Computed values

hybrid DFT (HSE06) gives Cd2 S1 Se1 Te2 Zn2 (#5) (superlattice with 1/1 periodicity) a calculated band gap of 1.84 eV. Experimentally, GeS2 (phase not stated) has a band gap of 3.4 eV. HSEsol predicts that germanium disulphide (#137) has a calculated band gap of 2.23 eV. HSE12 predicts that As1 In3 Sb2 (#22) has a calculated band gap of 0.00 eV. AM05 predicts that ZrTiSi (Pma2) (2 + 2 superlattice) has a calculated band gap of 0.00 eV. hybrid DFT (HSE06) gives CoPdGe2 (Pmc21) (1 + 1 superlattice) a calculated band gap of 0.00 eV. r2SCAN+D3(BJ) predicts that Al1 Ga2 In1 S2 Se2 (#156) (superlattice with 1/1 periodicity) has a calculated band gap of 1.59 eV. DFT (PBEsol) gives Fe1 Li1 Sn1 Ta1 (#216) a calculated band gap of 0.95 eV. DFT (r2SCAN) gives Ge2 Hf1 Ni2 V1 (#25) (superlattice with 1/1 periodicity) a calculated band gap of 0.00 eV. hybrid DFT (HSE06) predicts that Al2 Pd1 Pt1 Y4 (#25) (superlattice with 1/1 periodicity) has a calculated band gap of 0.00 eV. EV93 predicts that Cd5 Cu1 (#123) has a calculated band gap of 0.00 eV. HSEsol gives Ca2 Mo1 O8 Se1 (#13) (superlattice with 2/2 periodicity) a calculated band gap of 4.95 eV. SOGGA11-X predicts that C4 Cu2 K1 Rb1 (#123) (superlattice with 2/2 periodicity) has a calculated band gap of 4.86 eV. OFR2 predicts that S4 Se3 Te1 Zr4 (#156) has a calculated band gap of 0.00 eV. HSE06@PBE predicts that CdZnS2 (R3m) has a calculated band gap of 2.30 eV. DFT (r2SCAN) gives α-VIr a calculated band gap of 0.00 eV. As measured, CsBiS2 (β, CsSbS2 type, P21/c) has a band gap of 1.43 eV. hybrid DFT (HSE06) predicts that CsBiS2 (R3m) has a calculated band gap of 1.81 eV. DFT (PBEsol) predicts that Co1 Ni1 Pd2 Pt2 (#99) (superlattice with 1/1 periodicity) has a calculated band gap of 0.00 eV. hybrid DFT (HSE06) predicts that SrMgSb (I4/mmm) has a calculated band gap of 0.00 eV. GAM predicts that Mo1 Pd4 Pt4 W1 (#10) (superlattice with 1/1 periodicity) has a calculated band gap of 0.00 eV. r2SCAN+rVV10 predicts that a sheet of Nb1 Se1 Te1 (bilayer, 0° twist, Se atop Nb) has a calculated band gap of 0.00 eV. hybrid DFT (HSE06) predicts that Mo1 O2 Y2 (#139) has a calculated band gap of 0.00 eV. MS0 predicts that Fe1 Ni4 (#87) has a calculated band gap of 0.00 eV. DFT (LDA) predicts that As1 B2 P1 (#115) (superlattice with 4/4 periodicity) has a calculated band gap of 0.69 eV. LAK gives Na2 Rh1 Sb1 Se4 (#10) (superlattice with 1/1 periodicity) a calculated band gap of 0.00 eV. DFT (r2SCAN) gives Hf2ZrTiN2 (Pm) (1 + 1 superlattice) a calculated band gap of 0.00 eV. DFT (LDA) predicts that Co2Cu3Pd3 (Pmmm) (1 + 1 superlattice) has a calculated band gap of 0.00 eV. DFT (PBEsol) predicts that Al2 Fe4 Hf1 Ti1 (#123) (superlattice with 1/1 periodicity) has a calculated band gap of 0.00 eV. DFT (LDA) predicts that Ir1 Rh1 Ti1 Zn1 (#216) has a calculated band gap of 0.00 eV. TM predicts that CaMgLa2Ga8 (P-4m2) (1 + 1 superlattice) has a calculated band gap of 0.00 eV. revTPSS gives S1 Se1 Y1 (#47) (superlattice with 1/1 periodicity) (remark: doubtful: the gap is so narrow that the bands may be crossed or inverted) a calculated band gap of 0.10 eV. v2-sregTM predicts that Ca2AgMg (P21/m) has a calculated band gap of 0.00 eV. DFT (PBEsol) gives Ag1 Au1 (#166) a calculated band gap of 0.00 eV.